Simulation summary

Q: What does SG4 give for intermetallic Nb₂IrCo₃(101̄0) (P6₃/mmc, hexagonal) (thickness t = 12.3 Å)?
A: The work function Φ is 4.1 eV.

Task: estimate the DFT (r2SCAN) result for intermetallic Ag₉Cu(101) (P4/mmm, tetragonal) (thickness t = 11.3 Å).
Answer: work function Φ 4.1 eV

Q: What does DFT (r2SCAN) give for the neutral Vac_Sb defect in a sheet of TiSbSe₄ (cell size N_atoms = 36)?
A: The work function Φ is 5.8 eV.

Q: What does DFT (LDA) give for a (110)-oriented film of intermetallic ZrAg₄ (film thickness ~14 Å, {210}-oriented with respect to the parent cubic axes)?
A: The work function Φ is 4.8 eV.

Q: What does DFT (r2SCAN) give for intermetallic BaGa(112̄0) (P6₃/mmc, hexagonal) (thickness t = 14.0 Å)?
A: The work function Φ is 2.7 eV.

Q: What does hybrid DFT (HSE06) give for a (112̄0) slab of vanadium cobalt nickel silicide (V₃CoNi₂Si₃) (P3m1, trigonal) (thickness t = 5.6 Å)?
A: The work function Φ is 4.4 eV.

Task: estimate the r2SCAN+rVV10 result for intermetallic Mg₅Sn₂(110) (Ibam, orthorhombic) (thickness t = 13.1 Å) (remark: doubtful).
Answer: work function Φ 3.6 eV

Task: estimate the rVV10 result for a freestanding sheet of V₂Pt₃Se₅Te₅ (Cm, monoclinic) (1 layer thick) (remark: doubtful).
Answer: work function Φ 4.8 eV

Q: What does DFT (r2SCAN) give for intermetallic Ni₇Zn₃(010) (C2/m, monoclinic) (thickness t = 5.4 Å) (remark: doubtful)?
A: The work function Φ is 4.8 eV.

Task: estimate the DFT-PBEsol result for a (001) film of NbGe (about 10 Å thick).
Answer: work function Φ 4.1 eV

Task: estimate the DFT (r2SCAN) result for SbAs₂Se₆(010) (C2/c, monoclinic) (thickness t = 10.4 Å).
Answer: work function Φ 5.5 eV

Q: What does r2SCAN+SOC give for intermetallic Ti₄PtZn(101) (P4/mmm, tetragonal) (thickness t = 8.9 Å)?
A: The work function Φ is 3.2 eV.

Q: What does DFT-PBEsol give for Ni₄GeSi₃(010) (Pmn2₁, orthorhombic) (thickness t = 10.4 Å)?
A: The work function Φ is 4.9 eV.

Task: estimate the DFT (r2SCAN) result for intermetallic IrCo₄Ni₃(112̄0) (P3m1, trigonal) (thickness t = 6.3 Å).
Answer: work function Φ 4.5 eV

Q: What does DFT-PBEsol give for a (100) slab of calcium cobalt antimonide (CaCoSb₂) (P4/nmm, tetragonal) (thickness t = 8.5 Å)?
A: The work function Φ is 3.8 eV.

Q: What does DFT (r2SCAN) give for a (100)-oriented film of intermetallic TiFePt₂ (thickness ≈ 8 Å, indexed as {110} in the underlying tetragonal cell, Ni substituted for the outermost Fe) (remark: doubtful)?
A: The work function Φ is 4.6 eV.

Task: estimate the DFT-PBEsol result for VW₂GeSi₅(100) (Fmm2, orthorhombic) (thickness t = 4.5 Å).
Answer: work function Φ 4.5 eV

Task: estimate the DFT-PBEsol result for a (112̄0) slab of hafnium aluminum nitride (Hf₆AlN) (R3̄, rhombohedral) (thickness t = 12.4 Å).
Answer: work function Φ 3.7 eV

Task: estimate the PBEsol+D3(BJ)-ATM result for a (112̄0) slab of uranium copper phosphide (UCu₂P₂) (P3̄m1, trigonal) (thickness t = 3.8 Å).
Answer: work function Φ 3.9 eV

Q: What does MS0 give for a freestanding sheet of hafnium niobium tin sulfide (HfNbSnS₆) (P312, trigonal) (1 layer thick)?
A: The work function Φ is 5.7 eV.

Task: estimate the DFT (r2SCAN) result for intermetallic CeRuSn(001) (C2/m, monoclinic) (thickness t = 14.4 Å).
Answer: work function Φ 4.1 eV

Q: What does hybrid DFT (HSE06) give for the (010) surface of FeIr5 (Cm) (4.1 Å film)?
A: The work function Φ is 4.7 eV.

Q: What does hybrid DFT (HSE06) give for a (010) slab of technetium phosphide (TcP₃) (Pnma, orthorhombic) (thickness t = 7.7 Å)?
A: The work function Φ is 4.6 eV.

Q: What does DFT (r2SCAN) give for a (101) slab of lanthanum chromium nitride (La₃Cr₂N₆) (I4/mmm, tetragonal) (thickness t = 11.2 Å) (remark: doubtful)?
A: The work function Φ is 3.6 eV.

Task: estimate the DFT (r2SCAN) result for intermetallic Sc₆ZnBi₂(101̄0) (P6̄2m, hexagonal) (thickness t = 6.7 Å).
Answer: work function Φ 3.4 eV

Task: estimate the hybrid DFT (HSE06) result for the (11-20) surface of Hf2VCN2 (P3m1) (6.3 Å film).
Answer: work function Φ 3.4 eV

Task: estimate the DFT (r2SCAN) result for a (101̄0) slab of rhodium nickel telluride (RhNi₂Te₆) (P3̄1m, trigonal) (thickness t = 17.5 Å).
Answer: work function Φ 5.1 eV

Q: What does DFT (LDA) give for a freestanding sheet of Nb₂WS₄Se₂ (Cm, monoclinic) (layer count 2) (remark: doubtful)?
A: The work function Φ is 6.2 eV.

Q: What does DFT (r2SCAN) give for a freestanding sheet of niobium tin sulfide (NbSn₂S₆)?
A: The work function Φ is 5.8 eV.

Q: What does hybrid DFT (HSE06) give for a (112̄0) slab of titanium gold zinc carbide (Ti₄AuZnC₂) (P6̄m2, hexagonal) (thickness t = 6.1 Å)?
A: The work function Φ is 3.3 eV.

Q: What does hybrid DFT (HSE06) give for the (11-20) surface of Zr4C2TeSe (P-6m2) (8.7 Å film)?
A: The work function Φ is 3.7 eV.

Task: estimate the DFT (r2SCAN) result for intermetallic LaAg₂Al₂(100) (I4/mmm, tetragonal) (thickness t = 6.7 Å).
Answer: work function Φ 3.7 eV